Compound; Theory; Remark; Result
the reaction cyclo[CH2CHCHCHCHCH]* → C6H6* + H* on Co(0001); RPBE//rev-vdW-DF2; -; barrier height from the adsorbed reactant to the transition state 0.55 eV
scission of surface-bound CH3NH into surface-bound CH3 and NH on the Al/Ni termination of NiAl(110); r2SCAN+rVV10//rev-vdW-DF2; the same calculation in rev-vdW-DF2 missed its lab check; barrier height from the adsorbed reactant to the transition state 1.71 eV
AlH(CH3)Cl* → Al(CH3)Cl* + H* on Al/Co-terminated CoAl(110); optB88-vdW//rev-vdW-DF2; the same calculation in rev-vdW-DF2 missed its lab check; "barrier height from the adsorbed reactant to the transition state 0.05 eV; transition-state level on the energy profile, with the gas-phase reactant as zero -2.60 eV"
c-[CH(O)CHCHCHCH]* → CHCHCHCHCHO* on Ru(0001); optB88-vdW//rev-vdW-DF2; the same calculation in rev-vdW-DF2 missed its lab check; barrier height from the adsorbed reactant to the transition state 0.69 eV